Computed values

[SevenNet-0 (machine-learned potential)] In2Au2O3S3 [#5], +2% (100) biaxial strain, out-of-plane dimension fixed: energy relative to the unstrained cell = 3.757 meV/atom, mean in-plane stress, positive in tension = 1.577 GPa
[PBE0@PBE] Ge3SSeTe [#8], under +4.5% shear between [010] and [001]: theoretical smallest direct gap = 1.398 eV